Calculated properties

MnPdO4 (#12)
functional: LDA+U
remark: not the ground state
maximum spin magnetic moment on a single atom: 3.090 μB

FeBi2HfO6 (#14)
functional: r²SCAN
maximum spin magnetic moment on a single atom: 3.537 μB

Fe3Te8 (#148)
functional: HSE12
maximum spin magnetic moment on a single atom: 2.202 μB

CsNiI3 (#194)
functional: HSEsol
remark: not the ground state
maximum spin magnetic moment on a single atom: 1.538 μB

CuSiO3 (#51)
functional: optB88-vdW
remark: not the ground state
maximum spin magnetic moment on a single atom: 0.640 μB

BaTa2As2O11 (#166), Ge substitutional on As, Ge doping level: 12.5%
functional: GGA-PBEsol
remark: doubtful: the cell's symmetry or starting geometry may have kept it from a lower structure
maximum spin magnetic moment on a single atom: 0.385 μB

SrRuTeO6 (P312)
functional: LDA
maximum spin magnetic moment on a single atom: 1.408 μB

LaCu2F6 (#12), (010) facet, 6.1 Å thick
functional: HISS
maximum spin magnetic moment on a single atom: 0.864 μB

CaMnCl6 (#5), free-standing 2D crystal, 1 monolayer
functional: LDA
maximum spin magnetic moment on a single atom: 3.087 μB

RaCrS2 (P4/nmm)
functional: HSE06
maximum spin magnetic moment on a single atom: 3.440 μB

rhombohedral KNbO3 (R3m), Mn substituting for Nb, 1 in 7
functional: GGA-PBEsol
maximum spin magnetic moment on a single atom: 2.564 μB

MnNiF6 (R-3)
functional: r²SCAN+rVV10
maximum spin magnetic moment on a single atom: 2.651 μB

double perovskite Sr2AlNbO6, Y substitutional on Nb, 1-in-4 replacement
functional: r²SCAN
maximum spin magnetic moment on a single atom: 0.167 μB

alpha-Cu3V2O8 (#2)
functional: HSE06
maximum spin magnetic moment on a single atom: 0.761 μB

NiAsO4 (#109), (110) facet, 13.2 Å thick
functional: HSE06
maximum spin magnetic moment on a single atom: 1.120 μB

H2MnSeO5 (#15)
functional: GGA-PBEsol
remark: not the ground state
maximum spin magnetic moment on a single atom: 4.206 μB

NaCoNi2O6 (#12), (010) facet, 12.5 Å thick
functional: GGA-PBEsol
maximum spin magnetic moment on a single atom: 0.695 μB

MgZnV2O6 (#38)
functional: PBEsol+SOC
maximum spin magnetic moment on a single atom: 1.007 μB
largest single-atom μ_orb (magnitude): 0.024 μB
energy of mixing ΔE_mix (reference states: MgVO3 and ZnVO3, both in space group Cmcm): -0.771 meV atom⁻¹

Cs4KLiFe2F12 (R-3m)
functional: r²SCAN
maximum spin magnetic moment on a single atom: 4.142 μB

double perovskite La2NiPtO6, (010) facet, 5.7 Å thick
functional: HSE12s
maximum spin magnetic moment on a single atom: 1.063 μB

Co2PtNi (#123)
functional: HSE06
maximum spin magnetic moment on a single atom: 2.216 μB

Fe3S8 (#148)
functional: HSE06
maximum spin magnetic moment on a single atom: 0.562 μB

GdVO4, (100) film, about 7 Å thick, with S for the outermost O
functional: r²SCAN
maximum spin magnetic moment on a single atom: 6.922 μB

LiTbSe2 (R-3m)
functional: HLE16
maximum spin magnetic moment on a single atom: 5.423 μB